DFT results

r²SCAN molecular dynamics gives the recoil ejection of S from the surface of bare zinc-blende ZnS(110) (kick along the outward normal to the S atom, which has 3 S-Zn bonds to the surface and lies 0.01 Å below the highest atom, 1.22 nm² cell at 0 K, one trajectory after a recoil of 7.819 eV) a rise of the S (at 105.14 fs) of 3.57 Å.